Calculated properties

formula & system & functional & d(Cl_ads–Mo_surf), shortest [Å] & height of the precursor Mo atom above the topmost heavy atom of the undisturbed layer [Å] & total Bader charge of the adsorbed molecule [e] \\
\hline
bare Mo(110) slab & MoCl5 adsorbed on a full inhibitor layer of pentanenitrile (bound by BuCN → C5H8N* + ½ H2; 2.6 per nm²), lateral cell area: 1.54 nm² & r2SCAN+rVV10 & 2.52 & 1.0 & -1.35 \\